the WHCl4 + Cl⁺ + 2e⁻ channel in the electron ionization of gas-phase WHCl5 was studied in r2SCAN-D4//ωB97X-D3(BJ) (remark: not checked against measurements), where its minimum energy thermochemically required for the reaction at 0 K equals 15.46 eV. Within ωB97M-V//ωB97X-D3(BJ), the gas-phase ion-pair formation e⁻ + Si(NMe2)3(OH) → Si(NMe2)2(OH)⁺ + NMe2⁻ + e⁻ (remark: not checked against measurements) is found to have a minimum energy thermochemically required for the reaction at 0 K of 9.17 eV. Within r2SCAN-D4//ωB97X-D3(BJ), the gas-phase dissociative electron attachment e⁻ + Si(OH)(OEt) → Si(OEt) + OH⁻ (remark: not checked against measurements) is found to have a minimum energy thermochemically required for the reaction at 0 K of 3.55 eV. Within B2GP-PLYP-D3(BJ)//ωB97X-D3(BJ), the MoH + H⁺ + 2e⁻ channel in the electron ionization of gas-phase MoH2 (remark: not checked against measurements) is found to have a minimum energy thermochemically required for the reaction at 0 K of 15.92 eV. Within B2GP-PLYP-D3(BJ)//ωB97X-D3(BJ), the gas-phase dissociative electron attachment e⁻ + ZnH(NMe2) → Zn(NMe2)⁻ + H (remark: not checked against measurements) is found to have a minimum energy thermochemically required for the reaction at 0 K of 2.05 eV. the gas-phase dissociative electron attachment e⁻ + MgH(iPr) → MgH⁻ + iPr was studied in ωB97M-V//ωB97X-D3(BJ) (remark: not checked against measurements), where its minimum energy thermochemically required for the reaction at 0 K equals 1.38 eV. Within CCSD(T)//ωB97X-D3(BJ), e + CuF(NH2) → NH2 + CuF+ + 2e (dissociative ionization, gas phase) (remark: not checked against measurements) is found to have a minimum energy thermochemically required for the reaction at 0 K of 13.10 eV. Within B2GP-PLYP-D3(BJ)//ωB97X-D3(BJ), the reaction AlH(OH)(g) + e⁻ → AlH(g) + OH⁻(g) (remark: not checked against measurements) is found to have a minimum energy thermochemically required for the reaction at 0 K of 2.33 eV. the gas-phase dissociative electron attachment e⁻ + FeCp(OH) → FeCp⁻ + OH was studied in B2GP-PLYP-D3(BJ)//ωB97X-D3(BJ) (remark: not checked against measurements), where its minimum energy thermochemically required for the reaction at 0 K equals 3.83 eV. Within r2SCAN-D4//ωB97X-D3(BJ), the gas-phase dissociative electron attachment e⁻ + Cu(OMe) → Cu⁻ + OCH3 (remark: not checked against measurements) is found to have a minimum energy thermochemically required for the reaction at 0 K of 1.21 eV. electron-impact dissociative attachment of ReF6 gas forming ReF5 and F⁻ was studied in B2GP-PLYP-D3(BJ)//ωB97X-D3(BJ) (remark: not checked against measurements), where its minimum energy thermochemically required for the reaction at 0 K equals 0.61 eV. the gas-phase ion-pair formation e⁻ + MnO → Mn⁺ + O⁻ + e⁻ was studied in ωB97M-V//ωB97X-D3(BJ) (remark: not checked against measurements), where its minimum energy thermochemically required for the reaction at 0 K equals 9.59 eV. Within ωB97M-V//ωB97X-D3(BJ), the reaction BBr3(thf)(g) + e⁻ → BBr2(thf)(g) + Br⁻(g) (thf: tetrahydrofuran) (remark: not checked against measurements) is found to have a minimum energy thermochemically required for the reaction at 0 K of 0.97 eV. Within B2GP-PLYP-D3(BJ)//ωB97X-D3(BJ), SiF2⁻ formation by electron attachment to gas-phase SiF2Cl with loss of a neutral chlorine atom (remark: not checked against measurements) is found to have a minimum energy thermochemically required for the reaction at 0 K of 2.36 eV. Within B2GP-PLYP-D3(BJ)//ωB97X-D3(BJ), the fragmentation of an isolated AlCl(NH2)2 molecule into AlCl(NH2)⁻ and NH2 upon electron attachment (remark: not checked against measurements) is found to have a minimum energy thermochemically required for the reaction at 0 K of 2.92 eV. the gas-phase ion-pair formation e⁻ + PbMe2 → PbMe⁺ + CH3⁻ + e⁻ was studied in B2GP-PLYP-D3(BJ)//ωB97X-D3(BJ) (remark: not checked against measurements), where its minimum energy thermochemically required for the reaction at 0 K equals 8.61 eV. Within r2SCAN-D4//ωB97X-D3(BJ), electron-impact dissociative attachment of CHF2I gas forming CHF2 and I⁻ (remark: not checked against measurements) is found to have a minimum energy thermochemically required for the reaction at 0 K of -0.86 eV. the gas-phase ion-pair formation e⁻ + Mn(EtCp)2 → Mn(EtCp)⁺ + EtCp⁻ + e⁻ was studied in r2SCAN-D4//ωB97X-D3(BJ) (remark: not checked against measurements; a ground state's spin is unsure), where its minimum energy thermochemically required for the reaction at 0 K equals 8.04 eV. the gas-phase dissociative electron attachment e⁻ + BMe2(NHMe) → BMe(NHMe)⁻ + CH3 was studied in PBE0-D3(BJ)//ωB97X-D3(BJ) (remark: not checked against measurements), where its minimum energy thermochemically required for the reaction at 0 K equals 4.31 eV. InF(NH2)⁻ formation by electron attachment to gas-phase InF2(NH2) with loss of a neutral fluorine atom was studied in PBE0-D3(BJ)//ωB97X-D3(BJ) (remark: not checked against measurements), where its minimum energy thermochemically required for the reaction at 0 K equals 2.17 eV. Within PBE0-D3(BJ)//ωB97X-D3(BJ), the gas-phase dissociative ionization e⁻ + AgCp → Ag + Cp⁺ + 2 e⁻ (remark: not checked against measurements) is found to have a minimum energy thermochemically required for the reaction at 0 K of 9.67 eV. the reaction GaO(OH)(g) + e⁻ → GaO(g) + OH⁻(g) was studied in r2SCAN-D4//ωB97X-D3(BJ) (remark: not checked against measurements), where its minimum energy thermochemically required for the reaction at 0 K equals 2.03 eV. the gas-phase dissociative electron attachment e⁻ + GaCl2(OSiMe3) → GaCl2 + OSiMe3⁻ was studied in ωB97M-V//ωB97X-D3(BJ) (remark: not checked against measurements), where its minimum energy thermochemically required for the reaction at 0 K equals 1.51 eV. the gas-phase dissociative electron attachment e⁻ + Ta(NtBu)(NMe2)3 → Ta(NtBu)(NMe2)2 + NMe2⁻ was studied in PBE0-D3(BJ)//ωB97X-D3(BJ) (remark: not checked against measurements), where its minimum energy thermochemically required for the reaction at 0 K equals 3.47 eV.